Simulation summary

DFT-r2SCAN gives Nd2Y (space group R-3m) an average volume per atom of 35.4 A^3/atom.